Computed values

Formula, Symmetry, Case, Functional, Result
Ca3IrSn3, C2/m, "(110) surface, 8.4 Å film", DFT (r2SCAN), mean nearest-neighbour (NN) spacing 2.832 Å; slab thickness d between the centres of the outermost atoms 7.882 Å; minimum distance between any two atoms 2.568 Å
LaAuAs, P3m1, "(11-20) surface, 11.0 Å film", DFT (PBEsol), mean nearest-neighbour (NN) spacing 2.755 Å; slab thickness d between the centres of the outermost atoms 9.515 Å; minimum distance between any two atoms 2.461 Å
tetragonal TiTe, "P4/nmm, No. 129", "isolated sheet, 3 layers", r2SCAN+D3(BJ), mean nearest-neighbour (NN) spacing 2.805 Å; z_max − z_min of the atomic positions 18.23 Å; average layer spacing d_avg 7.066 Å
orthorhombic TlNiO3, "Pnma, No. 62", "(100) slab, 10.6 Å film", DFT (r2SCAN), mean nearest-neighbour (NN) spacing 1.961 Å; slab thickness d between the centres of the outermost atoms 9.864 Å; minimum distance between any two atoms 1.832 Å